{"formula": "Si2CN4", "sg": "Aea2", "case": "K interstitial", "xc": "hybrid DFT (HSE06)", "distance from the K atom to its nearest neighbour, C (charge +1) [Å]": 2.64}